{"compound": "Cu1 Ta1 Zn2", "space_group": "P4mm, No. 99", "method": "r2SCAN meta-GGA", "nearest-neighbour bond length d(Cu–Zn) [Å]": 2.52, "distance between nearest zinc atoms [Å]": 2.65, "nearest-neighbour bond length d(Ta–Cu) [Å]": 2.74}